Computed values

With ωB97M-V//ωB97X-D3(BJ), we obtain for gaseous GeF2Cl2 (name: dichlorodifluorogermane) a contribution of chlorine 3p atomic orbitals to the molecular orbital holding the excess electron in the relaxed anion of 43 %, a contribution of germanium 4s atomic orbitals to the molecular orbital holding the excess electron in the relaxed anion of 33 %, a contribution of germanium 4p atomic orbitals to the molecular orbital holding the excess electron in the relaxed anion of 12 %, a contribution of fluorine 2p atomic orbitals to the molecular orbital holding the excess electron in the relaxed anion of 7 % and a root-mean-square orbital radius r_rms of the excess electron (relaxed anion) of 2.1 Å.

With ωB97M-V//ωB97X-D3(BJ), we obtain for gaseous AsOCl3 (name: trichlorooxoarsenic) a contribution of chlorine 3p atomic orbitals to the molecular orbital holding the excess electron in the relaxed anion of 55 %, a contribution of arsenic 4s atomic orbitals to the molecular orbital holding the excess electron in the relaxed anion of 23 %, a contribution of oxygen 2p atomic orbitals to the molecular orbital holding the excess electron in the relaxed anion of 10 %, a contribution of arsenic 4p atomic orbitals to the molecular orbital holding the excess electron in the relaxed anion of 9 % and a root-mean-square orbital radius r_rms of the excess electron (relaxed anion) of 2.3 Å.

Calculations on gaseous Si(GeH3)Cl3 (name: trichloro(germyl)silane) with ωB97M-V//ωB97X-D3(BJ) yield a contribution of chlorine 3p atomic orbitals to the molecular orbital holding the excess electron in the relaxed anion of 34 %, a contribution of silicon 3p atomic orbitals to the molecular orbital holding the excess electron in the relaxed anion of 32 %, a contribution of silicon 3s atomic orbitals to the molecular orbital holding the excess electron in the relaxed anion of 23 % and a root-mean-square orbital radius r_rms of the excess electron (relaxed anion) of 2.1 Å.

Calculations on gaseous SnCl4(NHMe2) (name: tetrachloro(dimethylamine)tin) with ωB97M-V//ωB97X-D3(BJ) yield a contribution of chlorine 3p atomic orbitals to the molecular orbital holding the excess electron in the relaxed anion of 43 %, a contribution of tin 5s atomic orbitals to the molecular orbital holding the excess electron in the relaxed anion of 36 %, a contribution of tin 5p atomic orbitals to the molecular orbital holding the excess electron in the relaxed anion of 10 %, a contribution of nitrogen 2p atomic orbitals to the molecular orbital holding the excess electron in the relaxed anion of 5 % and a root-mean-square orbital radius r_rms of the excess electron (relaxed anion) of 2.4 Å.

With ωB97M-V//ωB97X-D3(BJ), we obtain for gaseous GeCl3(dmp) (name: trichloro(3-dimethylaminopropyl)germane) a contribution of chlorine 3p atomic orbitals to the molecular orbital holding the excess electron in the relaxed anion of 37 %, a contribution of germanium 4s atomic orbitals to the molecular orbital holding the excess electron in the relaxed anion of 25 %, a contribution of germanium 4p atomic orbitals to the molecular orbital holding the excess electron in the relaxed anion of 22 %, a contribution of carbon 2p atomic orbitals to the molecular orbital holding the excess electron in the relaxed anion of 5 % and a root-mean-square orbital radius r_rms of the excess electron (relaxed anion) of 2.3 Å.

With ωB97M-V//ωB97X-D3(BJ), we obtain for gaseous GeCl3(OH) (name: trichloro(hydroxy)germane) a contribution of chlorine 3p atomic orbitals to the molecular orbital holding the excess electron in the relaxed anion of 46 %, a contribution of germanium 4s atomic orbitals to the molecular orbital holding the excess electron in the relaxed anion of 30 %, a contribution of germanium 4p atomic orbitals to the molecular orbital holding the excess electron in the relaxed anion of 15 %, a contribution of oxygen 2p atomic orbitals to the molecular orbital holding the excess electron in the relaxed anion of 4 % and a root-mean-square orbital radius r_rms of the excess electron (relaxed anion) of 2.2 Å.

With ωB97M-V//ωB97X-D3(BJ), we obtain for gaseous GeCl2(OMe) (name: dichloro(methoxo)germanium) a contribution of chlorine 3p atomic orbitals to the molecular orbital holding the excess electron in the relaxed anion of 36 %, a contribution of germanium 4s atomic orbitals to the molecular orbital holding the excess electron in the relaxed anion of 28 %, a contribution of germanium 4p atomic orbitals to the molecular orbital holding the excess electron in the relaxed anion of 26 %, a contribution of oxygen 2p atomic orbitals to the molecular orbital holding the excess electron in the relaxed anion of 4 % and a root-mean-square orbital radius r_rms of the excess electron (relaxed anion) of 2.0 Å.

With ωB97M-V//ωB97X-D3(BJ), we obtain for gaseous SF3Cl (name: chlorotrifluorosulfur) a contribution of chlorine 3p atomic orbitals to the molecular orbital holding the excess electron in the relaxed anion of 44 %, a contribution of sulfur 3p atomic orbitals to the molecular orbital holding the excess electron in the relaxed anion of 28 %, a contribution of fluorine 2p atomic orbitals to the molecular orbital holding the excess electron in the relaxed anion of 19 %, a contribution of sulfur 3s atomic orbitals to the molecular orbital holding the excess electron in the relaxed anion of 7 % and a root-mean-square orbital radius r_rms of the excess electron (relaxed anion) of 1.8 Å.

Calculations on gaseous GeCl3Br (name: bromotrichlorogermane) with ωB97M-V//ωB97X-D3(BJ) yield a contribution of chlorine 3p atomic orbitals to the molecular orbital holding the excess electron in the relaxed anion of 31 %, a contribution of germanium 4s atomic orbitals to the molecular orbital holding the excess electron in the relaxed anion of 30 %, a contribution of bromine 4p atomic orbitals to the molecular orbital holding the excess electron in the relaxed anion of 26 %, a contribution of germanium 4p atomic orbitals to the molecular orbital holding the excess electron in the relaxed anion of 9 % and a root-mean-square orbital radius r_rms of the excess electron (relaxed anion) of 2.4 Å.

Calculations on gaseous SnCl4(NMe3) (name: tetrachloro(trimethylamine)tin) with ωB97M-V//ωB97X-D3(BJ) yield a contribution of chlorine 3p atomic orbitals to the molecular orbital holding the excess electron in the relaxed anion of 44 %, a contribution of tin 5s atomic orbitals to the molecular orbital holding the excess electron in the relaxed anion of 37 %, a contribution of tin 5p atomic orbitals to the molecular orbital holding the excess electron in the relaxed anion of 8 %, a contribution of nitrogen 2p atomic orbitals to the molecular orbital holding the excess electron in the relaxed anion of 5 % and a root-mean-square orbital radius r_rms of the excess electron (relaxed anion) of 2.4 Å.

With ωB97M-V//ωB97X-D3(BJ), we obtain for gaseous GeCl2Br (name: bromodichlorogermyl radical) a contribution of chlorine 3p atomic orbitals to the molecular orbital holding the excess electron in the relaxed anion of 29 %, a contribution of germanium 4s atomic orbitals to the molecular orbital holding the excess electron in the relaxed anion of 25 %, a contribution of bromine 4p atomic orbitals to the molecular orbital holding the excess electron in the relaxed anion of 24 %, a contribution of germanium 4p atomic orbitals to the molecular orbital holding the excess electron in the relaxed anion of 20 % and a root-mean-square orbital radius r_rms of the excess electron (relaxed anion) of 2.2 Å.

With ωB97M-V//ωB97X-D3(BJ), we obtain for gaseous PCl4 (name: phosphorus tetrachloride) a contribution of chlorine 3p atomic orbitals to the molecular orbital holding the excess electron in the relaxed anion of 68 %, a contribution of phosphorus 3s atomic orbitals to the molecular orbital holding the excess electron in the relaxed anion of 17 %, a contribution of phosphorus 3p atomic orbitals to the molecular orbital holding the excess electron in the relaxed anion of 14 % and a root-mean-square orbital radius r_rms of the excess electron (relaxed anion) of 2.3 Å.

With ωB97M-V//ωB97X-D3(BJ), we obtain for gaseous GeCl3(OCH2CF3) (name: trichloro(2,2,2-trifluoroethoxy)germane) a contribution of chlorine 3p atomic orbitals to the molecular orbital holding the excess electron in the relaxed anion of 48 %, a contribution of germanium 4s atomic orbitals to the molecular orbital holding the excess electron in the relaxed anion of 30 %, a contribution of germanium 4p atomic orbitals to the molecular orbital holding the excess electron in the relaxed anion of 14 % and a root-mean-square orbital radius r_rms of the excess electron (relaxed anion) of 2.2 Å.

With ωB97M-V//ωB97X-D3(BJ), we obtain for gaseous GePhCl3 (name: trichloro(phenyl)germane) a contribution of chlorine 3p atomic orbitals to the molecular orbital holding the excess electron in the relaxed anion of 40 %, a contribution of germanium 4s atomic orbitals to the molecular orbital holding the excess electron in the relaxed anion of 26 %, a contribution of germanium 4p atomic orbitals to the molecular orbital holding the excess electron in the relaxed anion of 23 %, a contribution of carbon 2p atomic orbitals to the molecular orbital holding the excess electron in the relaxed anion of 5 % and a root-mean-square orbital radius r_rms of the excess electron (relaxed anion) of 2.2 Å.

With ωB97M-V//ωB97X-D3(BJ), we obtain for gaseous SiCl3(O2CH) (name: trichloro(formato)silane) a contribution of chlorine 3p atomic orbitals to the molecular orbital holding the excess electron in the relaxed anion of 39 %, a contribution of silicon 3s atomic orbitals to the molecular orbital holding the excess electron in the relaxed anion of 29 %, a contribution of silicon 3p atomic orbitals to the molecular orbital holding the excess electron in the relaxed anion of 24 %, a proportion of the added electron's orbital lying outside the occupied shells of the free atoms at the optimized anion geometry of 5 % and a root-mean-square orbital radius r_rms of the excess electron (relaxed anion) of 2.1 Å.

Calculations on gaseous SnEtCl3 (name: trichloro(ethyl)tin) with ωB97M-V//ωB97X-D3(BJ) yield a contribution of chlorine 3p atomic orbitals to the molecular orbital holding the excess electron in the relaxed anion of 39 %, a contribution of tin 5s atomic orbitals to the molecular orbital holding the excess electron in the relaxed anion of 30 %, a contribution of tin 5p atomic orbitals to the molecular orbital holding the excess electron in the relaxed anion of 21 %, a contribution of carbon 2p atomic orbitals to the molecular orbital holding the excess electron in the relaxed anion of 5 % and a root-mean-square orbital radius r_rms of the excess electron (relaxed anion) of 2.3 Å.

With ωB97M-V//ωB97X-D3(BJ), we obtain for gaseous CrOCl4 (name: tetrachlorooxochromium) a contribution of chlorine 3p atomic orbitals to the molecular orbital holding the excess electron in the relaxed anion of 100 % and a root-mean-square orbital radius r_rms of the excess electron (relaxed anion) of 2.5 Å.

Calculations on gaseous SnF2Cl2 (name: dichlorodifluorotin) with ωB97M-V//ωB97X-D3(BJ) yield a contribution of chlorine 3p atomic orbitals to the molecular orbital holding the excess electron in the relaxed anion of 39 %, a contribution of tin 5s atomic orbitals to the molecular orbital holding the excess electron in the relaxed anion of 37 %, a contribution of tin 5p atomic orbitals to the molecular orbital holding the excess electron in the relaxed anion of 12 %, a contribution of fluorine 2p atomic orbitals to the molecular orbital holding the excess electron in the relaxed anion of 7 % and a root-mean-square orbital radius r_rms of the excess electron (relaxed anion) of 2.2 Å.

Calculations on gaseous GeCl3(OtBu) (name: (tert-butoxy)trichlorogermane) with ωB97M-V//ωB97X-D3(BJ) yield a contribution of chlorine 3p atomic orbitals to the molecular orbital holding the excess electron in the relaxed anion of 46 %, a contribution of germanium 4s atomic orbitals to the molecular orbital holding the excess electron in the relaxed anion of 30 %, a contribution of germanium 4p atomic orbitals to the molecular orbital holding the excess electron in the relaxed anion of 13 %, a contribution of oxygen 2p atomic orbitals to the molecular orbital holding the excess electron in the relaxed anion of 5 % and a root-mean-square orbital radius r_rms of the excess electron (relaxed anion) of 2.2 Å.

Calculations on gaseous SiCl3(OPh) (name: trichloro(phenoxy)silane) with ωB97M-V//ωB97X-D3(BJ) yield a contribution of chlorine 3p atomic orbitals to the molecular orbital holding the excess electron in the relaxed anion of 38 %, a contribution of silicon 3s atomic orbitals to the molecular orbital holding the excess electron in the relaxed anion of 29 %, a contribution of silicon 3p atomic orbitals to the molecular orbital holding the excess electron in the relaxed anion of 24 %, a proportion of the added electron's orbital lying outside the occupied shells of the free atoms at the optimized anion geometry of 4 % and a root-mean-square orbital radius r_rms of the excess electron (relaxed anion) of 2.1 Å.

Calculations on gaseous SnCl3(OEt) (name: trichloro(ethoxo)tin) with ωB97M-V//ωB97X-D3(BJ) yield a contribution of chlorine 3p atomic orbitals to the molecular orbital holding the excess electron in the relaxed anion of 43 %, a contribution of tin 5s atomic orbitals to the molecular orbital holding the excess electron in the relaxed anion of 34 %, a contribution of tin 5p atomic orbitals to the molecular orbital holding the excess electron in the relaxed anion of 14 % and a root-mean-square orbital radius r_rms of the excess electron (relaxed anion) of 2.3 Å.